LiCdPtSn (space group F-43m) | DFT (PBEsol) | energy of formation: -0.50 eV per atom
lithium nickel oxide LiNiO2 (space group No. 12), +4.5% biaxial strain in the (100) plane | DFT (PBEsol) (remark: doubtful) | mean distance to the nearest neighbour: 1.994 Å | shortest distance from Ni to its first shell of neighbours: 1.956 Å | longest distance from Ni to its first shell of neighbours: 1.958 Å
Ru3Rh (space group Pm-3m) | PBE+D3(BJ) | volume: 13.5 Å³ per atom
zirconium tungsten carbide ZrWC2 (space group No. 187) | PET-OMat-S (machine-learned potential) | shear modulus (Hill average): 136.4 GPa | Young's modulus (Hill average): 349.6 GPa | elastic constant C11: 475.5 GPa | elastic constant C12: 160.8 GPa | elastic constant C13: 168.7 GPa | elastic constant C33: 458.2 GPa
Ge2SiN4 (space group Cc) | SevenNet-0 (machine-learned potential) | volume: 10.9 Å³ per atom
epsilon-FeSi (space group No. 198), +2% biaxial strain in the (111) plane, other dimensions held | DFT (PBEsol) | energy relative to the unstrained cell: 14.45 meV/atom | mean in-plane stress, positive in tension: 10.44 GPa
AlN (space group F-43m), +2% biaxial strain in the (111) plane, other dimensions held | r2SCAN meta-GGA | lowest optical phonon at the zone centre (negative if imaginary): 620.0 cm⁻¹
hcp Co (space group No. 194), +1.6% biaxial strain in the (0001) plane, other dimensions held | DFT (PBE) (remark: without LO-TO splitting) | top optical phonon: 216 cm⁻¹
cubic NbN | DFT (PBEsol) | density of states within about 0.2 eV of the Fermi level: 0.433 states/eV per atom | mean Fermi velocity: 9.005 10⁵ m/s
ZnI2O6 (space group P21), -1.5% biaxial strain in the (001) plane | AM05 (remark: doubtful: it relaxed to a cell whose proportions differ from the given one's by over 8%) | energy relative to the unstrained cell: 1.537 meV/atom | mean in-plane stress, positive in tension: -1.172 GPa
intermetallic CoPt2Cu2 (space group No. 160), -3% uniaxial strain along [11-20] | EAM (force field) | energy relative to the unstrained cell: 5.488 meV/atom | uniaxial stress, positive in tension: -4.898 GPa
tungsten molybdenum sulfide W2MoS9 (space group No. 65) | r2SCAN meta-GGA | longest distance from Mo to its first shell of neighbours: 2.348 Å
MoSeTe, atomically thin sheet, +3.6% biaxial strain in its plane | GLLB-SC | mean electron mass: 0.45 electron masses
intermetallic Co4AgCu3 (space group No. 139) | EAM (force field) | lowest optical phonon at the zone centre (negative if imaginary): 106.1 cm⁻¹
SbBN2 (space group No. 160) | DFT (PBE) | density of states within about 0.2 eV of the Fermi level: 0.240 states/eV per atom | mean Fermi velocity: 4.779 10⁵ m/s
Cd2SO (space group No. 123) | SevenNet-0 (machine-learned potential) | volume: 17.1 Å³ per atom